When SnSi2 (space group Fm-3m) is calculated with optB86b-vdW, the enthalpy of formation is 0.74 eV per atom.